Compound; Symmetry; Functional; Result
trigonal Ga2V4O9; P-3c1; r²SCAN+rVV10, with faces that a learned potential relaxed and DFT didn't; nanoparticle formation energy ΔE_f at a size of 5 nm, using slab models relaxed only with a machine-learned interatomic potential -2.350 eV per atom
orthorhombic scandium digermanide; Cmcm; GGA-PBEsol; atomic volume 17.8 A^3/atom